Task: estimate the HSE06 result for Rb₃Bi(PO₄)₂ (P-3m1).
Answer: calculated minimum direct energy gap 5.49 eV, calculated band gap including spin-orbit coupling 4.27 eV and calculated direct band gap with SOC 4.55 eV

Q: What does HSE06 give for CaHgCdF₆ (P4₂nm)?
A: The calculated minimum direct energy gap is 4.79 eV, the calculated band gap including spin-orbit coupling is 4.36 eV and the calculated direct band gap with SOC is 4.67 eV.